Computed values

r2SCAN gives AlV₂Nb (space group P4/mmm) an occupation n_4d per Nb atom of 4.4, an occupied Nb 4d band center relative to the Fermi level of -2.14 eV, an occupation n_3d per V atom of 3.9, an occupied V 3d band center relative to the Fermi level of -1.73 eV, an occupation n_3p per Al atom of 2.5 and an occupied Al 3p band center relative to the Fermi level of -2.73 eV. r2SCAN gives In₃La₅Sr (space group P-62m) an occupation n_5p per In atom of 2.4 and an occupied In 5p band center relative to the Fermi level of -1.11 eV. r2SCAN predicts that Zn₁₆AuY₂ (space group R3m) has an occupation n_4d per Y atom of 3.0, an occupied Y 4d band center relative to the Fermi level of -2.13 eV, an occupation n_5d per Au atom of 9.7, an occupied Au 5d band center relative to the Fermi level of -5.13 eV, an occupation n_3d per Zn atom of 10 and an occupied Zn 3d band center relative to the Fermi level of -7.76 eV. r2SCAN predicts that TiTe₂O₆ (space group P2₁/c) has an occupation n_3d per Ti atom of 1.9, a mean energy of the filled titanium 3d states measured from the valence band edge of -3.30 eV, an occupation n_5s per Te atom of 1.3, a mean energy of the filled tellurium 5s states measured from the valence band edge of -7.67 eV, an occupation n_5p per Te atom of 1.9 and a mean energy of the filled tellurium 5p states measured from the valence band edge of -3.93 eV. r2SCAN predicts that SnCo₂La₂C (space group Immm) has an occupation n_5s per Sn atom of 1.3, an occupied Sn 5s band center relative to the Fermi level of -8.07 eV, an occupation n_5p per Sn atom of 3.1, an occupied Sn 5p band center relative to the Fermi level of -2.69 eV, an occupation n_2p per C atom of 3.2 and an occupied C 2p band center relative to the Fermi level of -3.77 eV. r2SCAN gives Rh₃Nd₂Ge₅ (space group Ibam) an occupation n_4p per Ge atom of 2.7 and an occupied Ge 4p band center relative to the Fermi level of -3.46 eV. r2SCAN+rVV10 gives SnSbSe₄ (space group P2/m) an occupation n_4p per Se atom of 4.4 and an occupied Se 4p band center relative to the Fermi level of -2.79 eV. r2SCAN+rVV10 predicts that C₅H₇Br₃N₂ (space group P2₁/c) has an occupation n_2p per C atom of 2.7, a mean energy of the filled carbon 2p states measured from the valence band edge of -5.52 eV, an occupation n_1s per H atom of 0.6, a mean energy of the filled hydrogen 1s states measured from the valence band edge of -5.63 eV, an occupation n_2p per N atom of 3.2 and a mean energy of the filled nitrogen 2p states measured from the valence band edge of -6.56 eV.